Simulation summary

Sn2NiF6 in P-3, spins antiparallel between neighbouring (10-11) planes | B3LYP (remark: doubtful: it includes the strain energy of another functional's geometry) | energy with respect to the ferromagnetically initialized state: 3.52 meV per Ni atom
Ni5Sn in R32, no spin | TM (remark: doubtful: it includes the strain energy of another functional's geometry) | energy with respect to the ferromagnetically initialized state: 0.46 meV per Ni atom
HfTaNb2Ni4Si8 in I4mm, no spin | optB88-vdW (remark: doubtful: it includes the strain energy of another functional's geometry) | energy with respect to the ferromagnetically initialized state: 0.13 meV per Ni atom
Pd2Ni in I4/mmm, ISPIN = 1 | HSE06 (remark: doubtful: it includes the strain energy of another functional's geometry) | energy with respect to the ferromagnetically initialized state: 1037 meV per Ni atom
PdNi in Cmcm, ISPIN = 1 | mBEEF (remark: doubtful: it includes the strain energy of another functional's geometry) | energy with respect to the ferromagnetically initialized state: 183.3 meV per Ni atom
MgPt2Ni in P4/mmm, spins alternating (001) planes | HSEsol (remark: doubtful: it includes the strain energy of another functional's geometry) | energy with respect to the ferromagnetically initialized state: -21.65 meV per Ni atom
Ni3PtAg5 in Imm2, spins antiparallel between neighbouring (100) planes | BEEF-vdW (remark: doubtful: it includes the strain energy of another functional's geometry) | energy with respect to the ferromagnetically initialized state: 1.38 meV per Ni atom
Au3Ni4 in C2/m, spins antiparallel between neighbouring (010) planes | AM05 (remark: doubtful: it includes the strain energy of another functional's geometry) | energy with respect to the ferromagnetically initialized state: 9.56 meV per Ni atom
NiNbGe2 in P4/nmm, no spin | r²SCAN (remark: doubtful: it includes the strain energy of another functional's geometry) | energy with respect to the ferromagnetically initialized state: 34.95 meV per Ni atom
Ni5Pd in P4/mmm, ISPIN = 1 | MS-B86bl (remark: doubtful: it includes the strain energy of another functional's geometry) | energy with respect to the ferromagnetically initialized state: 96.44 meV per Ni atom
Pt7Ni in Fm-3m, ISPIN = 1 | HSE06 (remark: doubtful: it includes the strain energy of another functional's geometry) | energy with respect to the ferromagnetically initialized state: 909.9 meV per Ni atom
Pd3NiAu2 in P4/mmm, spins alternating (100) planes | r²SCAN (remark: doubtful: it includes the strain energy of another functional's geometry) | energy with respect to the ferromagnetically initialized state: 134.8 meV per Ni atom
Au5Ni4 in C2/m, no spin | BEEF-vdW (remark: doubtful: it includes the strain energy of another functional's geometry) | energy with respect to the ferromagnetically initialized state: 6.20 meV per Ni atom
CsRbCdNiF6 in F-43m, no spin | MS0 (remark: doubtful: it includes the strain energy of another functional's geometry) | energy with respect to the ferromagnetically initialized state: 2114 meV per Ni atom
Pt2PdNi4 in C2/m, no spin | r²SCAN (remark: doubtful: it includes the strain energy of another functional's geometry) | energy with respect to the ferromagnetically initialized state: 144.9 meV per Ni atom
PtNi3 in I4/mmm, no spin | LDA (remark: doubtful: it includes the strain energy of another functional's geometry) | energy with respect to the ferromagnetically initialized state: 21.05 meV per Ni atom
La2NiGaO6 in C2/m, spins antiparallel between neighbouring (010) planes | GAM (remark: doubtful: it includes the strain energy of another functional's geometry) | energy with respect to the ferromagnetically initialized state: -3.96 meV per Ni atom
PtNi in R-3m, spins antiparallel between neighbouring (11-20) planes | r²SCAN (remark: doubtful: it includes the strain energy of another functional's geometry) | energy with respect to the ferromagnetically initialized state: 132.2 meV per Ni atom
Sr2NiO2Br2 in I4/mmm, ISPIN = 1 | OFR2 (remark: doubtful: it includes the strain energy of another functional's geometry) | energy with respect to the ferromagnetically initialized state: 48.42 meV per Ni atom
Pt4NiGa in Cmmm, spins antiparallel between neighbouring (010) planes | r²SCAN (remark: doubtful: it includes the strain energy of another functional's geometry) | energy with respect to the ferromagnetically initialized state: 17.93 meV per Ni atom
NiSbO2 in C2221, spins alternating (100) planes | LDA (remark: doubtful: it includes the strain energy of another functional's geometry) | energy with respect to the ferromagnetically initialized state: 21.20 meV per Ni atom
Rb3NiO2 in P42/mnm, spins antiparallel between neighbouring (001) planes | PBEsol+U (remark: doubtful: it includes the strain energy of another functional's geometry) | energy with respect to the ferromagnetically initialized state: -1.42 meV per Ni atom
Pt2NiZn in I4/mmm, ISPIN = 1 | OFR2 (remark: doubtful: it includes the strain energy of another functional's geometry) | energy with respect to the ferromagnetically initialized state: 75.68 meV per Ni atom
Ni3Au4 in I4/mmm, spins antiparallel between neighbouring (110) planes | r²SCAN (remark: doubtful: it includes the strain energy of another functional's geometry) | energy with respect to the ferromagnetically initialized state: 44.49 meV per Ni atom
Na3NiO2 in P42/mnm, ISPIN = 1 | WC (remark: doubtful: it includes the strain energy of another functional's geometry) | energy with respect to the ferromagnetically initialized state: 199.0 meV per Ni atom
PtNi6Ge in P-6m2, ISPIN = 1 | LDA (remark: doubtful: it includes the strain energy of another functional's geometry) | energy with respect to the ferromagnetically initialized state: 0.29 meV per Ni atom
InNi4 in Immm, ISPIN = 1 | mBEEF (remark: doubtful: it includes the strain energy of another functional's geometry) | energy with respect to the ferromagnetically initialized state: 56.64 meV per Ni atom
Ni3Pd3AgBi in Amm2, ISPIN = 1 | HSE06 (remark: doubtful: it includes the strain energy of another functional's geometry) | energy with respect to the ferromagnetically initialized state: 507.7 meV per Ni atom
Ag2NiGeSe4 in I-4, spins antiparallel between neighbouring (001) planes | LDA (remark: doubtful: it includes the strain energy of another functional's geometry) | energy with respect to the ferromagnetically initialized state: -1.82 meV per Ni atom
Ni3Cd in I4/mmm, ISPIN = 1 | BEEF-vdW (remark: doubtful: it includes the strain energy of another functional's geometry) | energy with respect to the ferromagnetically initialized state: 14.58 meV per Ni atom
Sr2NiO4 in I4/mmm, spins antiparallel between neighbouring (001) planes | r²SCAN (remark: doubtful: it includes the strain energy of another functional's geometry) | energy with respect to the ferromagnetically initialized state: -0.72 meV per Ni atom
Ni5In in Cmmm, spins antiparallel between neighbouring (100) planes | r2SCAN-L (remark: doubtful: it includes the strain energy of another functional's geometry) | energy with respect to the ferromagnetically initialized state: 12.52 meV per Ni atom